DFT results

Compound	Functional	Minimum adsorbate–surface N–Ti distance [Å]	Longest N–H bond in the adsorbed species [Å]	d_N–N of the adsorbed species [Å]
NH2NH on the N/Ti-terminated (100) surface of TiN	rev-vdW-DF2	2.03	1.03	1.45